compound & symmetry & functional & phonon energy at which the cumulative resistivity at 77 K reaches 50% of its total [meV] \\
\hline
Zr6CuBi2 & P-62m & r2SCAN & 12 \\
Np & Pnma & r2SCAN & 12 \\
AlB2-type HfB2 & P6/mmm & PBEsol with spin–orbit coupling & 21 \\
tetragonal Hf$_{3}$Se$_{2}$ & I4/mmm & PBEsol with spin–orbit coupling & 9.2 \\